{"formula": "Na(110)–Re-terminated ReB2(0001) (rhenium diboride type) interface", "xc": "r²SCAN+rVV10", "work of separation [J/m²]": 1.34, "work of adhesion (at most twice the metal's surface energy) [J/m²]": 0.53, "contact angle [degrees]": 0, "spacing [Å]": 2.79}